We ran r2SCAN on an O atom (bonded to 4 In at 2.07 to 2.28 Å) in amorphous InGaZnO4 (cooled at 270 K/ps) (defect-free, quenched sample 7) (remark: such values missed their lab check; a learned potential made the glass) and found that its ¹⁷O quadrupole coupling constant (C_Q) is 2.71 MHz and its EFG asymmetry parameter η is 0.70.